Calculated properties

cesium magnesium hydride Cs<sub>2</sub>MgH<sub>4</sub> (I4/mmm, No. 139), -1.2% biaxial strain in the (100) plane
functional: HSE06
calculated bandgap: 4.01 eV